| compound | symmetry | system | functional | result |
|---|---|---|---|---|
| tetragonal CuMn2NaAs2 | I4_1md | - | r2SCAN meta-GGA | energy gain of the FM state over the most stable alternative spin configuration -425 meV per magnetic atom |
| orthorhombic CoO2H | Pnma | non-spin-polarized | r2SCAN+U | enthalpy of formation -1.19 eV/atom |
| SrNi2Ge2 | I4/mmm | - | r2SCAN meta-GGA | volumetric mass density 6.52 g/cc; energy above the lowest-energy combination of other phases -16 meV atom⁻¹; E_coh 4.29 eV/atom; N(E_F) 0.59 per eV per atom |
| orthorhombic BiSnMgLi5 | Pmm2 | - | HSE06 hybrid DFT | enthalpy of formation -0.49 eV/atom |